Computed values

1. O2 adsorbed on Ru(0001) precovered with 1.9 Me-amd per nm², 1.59 nm² cell, Me-amd: N,N'-dimethylacetamidinate: rev-vdW-DF2 (remark: an adsorbed state may be short-lived; only a state on top of the layer, and a chemisorbed one may have been missed) O–O bond length in the adsorbate 1.26 angstrom